PdRh2Fe (space group P4mm), at the lattice parameters of FeCo2Pd; DFT (PBEsol); density of states within about 0.2 eV of the Fermi level 1.247 states/eV per atom; mean Fermi velocity 3.148 10⁵ m/s; spin polarisation near the Fermi level -4.75 %; largest spin moment on one atom 2.522 μB